Calculated properties

GFN1-xTB (tight binding) predicts that Pb3HgTe4 in No. 123 has a shear modulus (Hill average) of 43.80 GPa, a Young's modulus (Hill average) of 112.7 GPa, an elastic constant C11 of 149.6 GPa, an elastic constant C12 of 118.8 GPa, an elastic constant C13 of -1.29 GPa and an elastic constant C33 of 257.9 GPa.
PET-OMat-S (machine-learned potential) predicts that FeNi6Sb in No. 123 has a shear modulus (Hill average) of 74.21 GPa, a Young's modulus (Hill average) of 195.3 GPa, an elastic constant C11 of 257.9 GPa, an elastic constant C12 of 132.8 GPa, an elastic constant C13 of 144.4 GPa and an elastic constant C33 of 231.9 GPa.